With r2SCAN+rVV10, we obtain for CH4 adsorbed on the hydroxylated bixbyite Y2O3 (111) surface (3.1 bridging OH nm⁻²) (associative (non-dissociative) adsorption at 0.52 nm⁻²) a deformation energy of the surface of 0.00 eV, a deformation energy of the adsorbate of 0.00 eV, an interaction energy of the deformed adsorbate and surface of -0.31 eV, a nonlocal dispersion term of the adsorption energy of -0.14 eV, a zero-point energy change on adsorption of 0.04 eV and a highest harmonic wavenumber of the adsorbate of 3141 cm-1.
With r2SCAN+rVV10, we obtain for H2S/Ru(10-10), clean surface (associative (non-dissociative) adsorption at 1.09 nm⁻²) (remark: at best metastable, as a reacted form is lower in r2SCAN+rVV10) a deformation energy of the surface of 0.04 eV, a deformation energy of the adsorbate of 0.02 eV, an interaction energy of the deformed adsorbate and surface of -1.69 eV, a nonlocal dispersion term of the adsorption energy of -0.25 eV, a zero-point energy change on adsorption of 0.09 eV and a highest harmonic wavenumber of the adsorbate of 2485 cm-1.
Calculations on the HfCl4/α-Al2O3(0001) adsorption system, fluorinated surface with 15.3 bridging fluorine atoms/nm² (associative (non-dissociative) adsorption at 0.73 nm⁻²) with r2SCAN+rVV10 yield a deformation energy of the surface of 0.00 eV, a deformation energy of the adsorbate of 0.00 eV, an interaction energy of the deformed adsorbate and surface of -0.36 eV, a nonlocal dispersion term of the adsorption energy of -0.29 eV, a zero-point energy change on adsorption of 0.01 eV and a highest harmonic wavenumber of the adsorbate of 398 cm-1.
Calculations on CH2F2 adsorbed on α-cristobalite SiO2(101) with 2.4 –OSi(CH3)3 and 2.4 –OH per nm² (associative (non-dissociative) adsorption at 0.61 nm⁻²) with r2SCAN+rVV10 (remark: one of several forms of this termination) yield a deformation energy of the surface of 0.04 eV, a deformation energy of the adsorbate of 0.01 eV, an interaction energy of the deformed adsorbate and surface of -0.51 eV, a nonlocal dispersion term of the adsorption energy of -0.21 eV, a zero-point energy change on adsorption of 0.03 eV and a highest harmonic wavenumber of the adsorbate of 3144 cm-1.